Simulation summary

Within r2SCAN+rVV10, Zn2TeSe (space group P3m1) is found to have a rms displacement at 298 K (Zn, c) of 0.118 Å, a rms displacement at 298 K (Zn, perpendicular to c) of 0.122 Å, a rms displacement at 298 K (Te, c) of 0.100 Å, a rms displacement at 298 K (Te, perpendicular to c) of 0.110 Å, a rms displacement at 298 K (Se, c) of 0.101 Å and a rms displacement at 298 K (Se, perpendicular to c) of 0.103 Å.